First-principles data

According to rev-vdW-DF2, NiOCp adsorbed on Ni(111) has a nearest-neighbour distance from adsorbate Ni to surface Ni of 2.25 Å, a shortest C-Ni distance (adsorbate C, surface Ni) of 2.03 Å, a shortest O-Ni distance (adsorbate O, surface Ni) of 1.89 Å, a Ni-C bond length of the adsorbed species of 2.02 Å, a longest C-C bond length in the adsorbate of 1.48 Å and a Ni-O bond length of the adsorbed species of 1.87 Å.

According to rev-vdW-DF2, the Ni(CH3CH(CH2)NC(CH3)NCH(CH3)CH3) adsorbate on the NiAl(110) slab with a terminating layer of Al and Ni has a nearest-neighbour distance from adsorbate Ni to surface Ni of 2.27 Å, a shortest Ni-Al distance (adsorbate Ni, surface Al) of 2.35 Å, a shortest C-Al distance (adsorbate C, surface Al) of 2.11 Å, a shortest C-Ni distance (adsorbate C, surface Ni) of 2.25 Å, a shortest N-Al distance (adsorbate N, surface Al) of 1.95 Å and a longest C-C bond length in the adsorbate of 1.54 Å.

According to r2SCAN+rVV10, bis(N,N'-diisopropylacetamidinato)nickel adsorbed on bare NiSi(010), in the setting Pnma, whose b is the shortest axis (coverage 0.44 per nm², intact) (remark: partly dissociated, with a bond stretched by over 18%; the thin slab distorts; the surface is metastable, as it has a lower form) has a nearest adsorbate Ni–surface Ni bond distance of 2.79 Å, a shortest adsorbate–surface Ni–Si distance of 2.44 Å, a shortest adsorbate–surface N–Si distance of 1.85 Å, a maximum change in Ni–N bond length upon adsorption of 0.672 Å, a maximum change in C–N bond length upon adsorption of 0.116 Å and a largest adsorption-induced change in C-C bond length of -0.015 Å.